Calculated properties

Task: estimate the PBEsol result for NaLi$_{3}$C$_{2}$O$_{6}$ (C2/m) (remark: doubtful: the cell and its end members may not have kept one structure).
Answer: formation energy referenced to the C2/m phases of Na$_{2}$CO$_{3}$ and Li$_{2}$CO$_{3}$ 36.35 meV per atom

Task: estimate the PBE result for Na$_{3}$LiC$_{2}$O$_{6}$ (Cm) (remark: doubtful: it includes the strain energy of another functional's geometry).
Answer: formation energy referenced to the C2/m phases of Na$_{2}$CO$_{3}$ and Li$_{2}$CO$_{3}$ 18.79 meV per atom